HSE06 on r2SCAN geometries predicts that an O atom (bonded to 3 In and 1 Zn at 2.10 to 2.33 Å) in low-density a-InGaZnO$_{4}$ (ρ = 5.24 g/cm³) (defect-free, quenched sample 3) (remark: such values missed their lab check; a learned potential made the glass) has a ¹⁷O C_Q of 4.24 MHz. r²SCAN gives an O atom (bonded to 4 In; 3.34 Å from the defect) at an O vacancy holding one H (charge -1; as H on metal; the missing O was bonded to 3 In and 1 Zn; nearest metals Zn at 1.7 Å, In at 2.1 Å, In at 2.4 Å, In at 2.5 Å and In at 3.5 Å) in amorphous oxide with a metal composition of In:Ga:Zn = 3:1:2 (remark: such values missed their lab check; a learned potential made the glass; it may ionize in a larger cell; metals trap two of the electrons, and in HSE06 such forms are almost never as stable as charge +1) a ¹⁷O C_Q of -1.71 MHz and a quadrupolar asymmetry parameter η$_{Q}$ of 0.39. r²SCAN gives an O atom (bonded to 1 In, 2 Ga and 1 Zn at 1.92 to 2.43 Å) in amorphous oxide with a metal composition of In:Ga:Zn = 2:3:1 (defect-free, quenched sample 1) (remark: such values missed their lab check; a learned potential made the glass) a ¹⁷O C_Q of 3.57 MHz and a quadrupolar asymmetry parameter η$_{Q}$ of 0.14. LAK on r2SCAN geometries gives an O atom (bonded to 3 In and 1 Zn; 2.93 Å from the defect) at interstitial H (charge -1; as a hydroxyl; nearest metals Zn at 2.4 Å, In at 2.5 Å, In at 2.6 Å, In at 2.9 Å and In at 3.1 Å) in amorphous oxide with a metal composition of In:Ga:Zn = 5:1:3 (remark: such values missed their lab check; a learned potential made the glass; it may ionize in a larger cell; metals trap two of the electrons, and in HSE06 such forms are almost never as stable as charge +1; includes a lasting rearrangement of the glass; the sign means little, as η is near 1) a ¹⁷O C_Q of 1.00 MHz.